DFT results

Compound, Symmetry, Theory, Result
K2H2S3O11, C2, HSE06, calculated least direct gap 7.42 eV
Cs2ThF6 (cesium thorium fluoride), P-31m, HSE06, calculated band gap 8.0 eV
YbTa2O6 (ytterbium tantalum oxide), P-31m, HSE06, calculated least direct gap 1.32 eV
K2HfS3 (potassium hafnium sulfide), Fddd, r²SCAN, formation energy -1.7 eV per atom